Calculated properties

We ran RPBE//rev-vdW-DF2 on CHCHCHCCH on the Ni/Si-terminated NiSi(010) surface (b < a < c setting) (remark: the same calculation in rev-vdW-DF2 missed its lab check) and found that its formation energy referenced to gas-phase CH4 and H2 is 6.68 eV. When a 4-atom indium nucleus on the graphene surface (no chemical reaction with the support) is calculated with DFT-PBEsol (remark: the same calculation in r2SCAN+rVV10 missed its lab check), the energy of the heaped or upright form less the flat-lying form is 0.40 eV. When dissociative attachment of an electron to an isolated Pd(C3H5) molecule to give the allyl anion and atomic palladium is calculated with ωB97M-V//ωB97X-D3(BJ) (remark: not checked against measurements), the thermodynamic threshold energy at 0 K is 0.97 eV. When single W adatom on a free-standing pristine InSe monolayer (relaxed adsorbed position, 64 atoms per periodic cell of the sheet) is calculated with r²SCAN+rVV10, the highest occupied level relative to vacuum on the atom side is -4.69 eV and the LUMO energy relative to the vacuum level on the atom's side is -4.17 eV. When Mg_Ga in monoclinic gallium sesquioxide (Ga site with 6 O ligands, mean bond length 2.00 Å, net spin moment 2 μB when the charge is +1 and 1 μB when it is 0, metastable geometry at charge 0) is calculated with DFT-HSE06 (remark: such energies were too low in their lab check), the vertical optical emission energy, conduction band to defect, charge +1 before capture is 2.66 eV. We ran harmonic transition-state theory on RPBE//rev-vdW-DF2 on the reaction Ru(PhEt)(chd)* → Ru(chd)* + PhEt* on Ru(0001) precovered with 7.5 NH per nm² (1.59 nm² cell, PhEt: ethylbenzene, chd: 1,3-cyclohexadiene) (remark: DFT didn't follow the whole path; may be too fast, as any rise to the separated fragments isn't counted) and found that its log10(reaction probability per collision from the gas) at 300 °C, site blocking by the layer ignored is -28.6. We ran rev-vdW-DF2//r²SCAN+rVV10 on the reaction Ga (adatom) + Si (top layer) → Ga (top layer) + Si (adatom) (incorporation of an adatom) on clean strained Si(001)-(2×1), ε∥ = −1.5% (surface cell area 2.29 nm²) (remark: not checked against measurements) and found that its incorporation energy (negative if favorable) is 0.31 eV. We ran r²SCAN+SOC + Boltzmann transport with a constant relaxation time on TlCu6S4 in I4/mmm (r2SCAN structure) (remark: the same calculation in r2SCAN missed its lab check on Hall coefficients for a constant mean free path; so anisotropic that a polycrystal's value can lie far from the mean) and found that its initial slope dρ_H/dB of the ordinary Hall resistivity for B ∥ a at 295 K (negative if electron-like) is 2.84 ×10⁻¹⁰ m³/C, its ordinary weak-field Hall coefficient at 295 K with the field along the c axis (negative for electron-like carriers) is 4.92 ×10⁻¹⁰ m³/C and its ordinary Hall coefficient R0 in the weak-field limit at 295 K, averaged over directions (negative for electron-like carriers) is 3.53 ×10⁻¹⁰ m³/C.